DFT results

A vacancy–scandium defect pair (V_Ga–Sc_Ga) in wurtzite gallium nitride (net magnetization 2 μB (q = +1), 3 μB (q = 0)) was studied in HSE (remark: may be a broken-symmetry spin state; the spin is unsure; the pair isn't bound at some charges; such values missed their lab check), where its reorganisation energy λ for q = +1, starting at the q = 0 equilibrium geometry equals 0.48 eV, its SHR in charge state +1, from the geometry of charge state 0 equals 12, its effective phonon energy at charge +1, +1/0 configuration coordinate equals 33 meV, its reorganisation energy λ for q = 0, starting at the q = +1 equilibrium geometry equals 0.40 eV, its SHR in charge state 0, from the geometry of charge state +1 equals 9.6 and its effective phonon energy at charge 0, +1/0 configuration coordinate equals 31 meV.